Computed values

crystal, functional, remark, "G_ads (harmonic), 10 Pa, 200 °C [eV]", "G_ads (harmonic), 10 Pa, 300 °C [eV]", "G_ads (harmonic), 10 Pa, 400 °C [eV]"
Al(C₂H₅)I₂ adsorbed on Al-terminated D023-ZrAl₃(110), RPBE//rev-vdW-DF2, "the same calculation in rev-vdW-DF2 missed its lab check on binding energies; some starts fell apart, so it may be short-lived", 0.29, 0.58, 0.86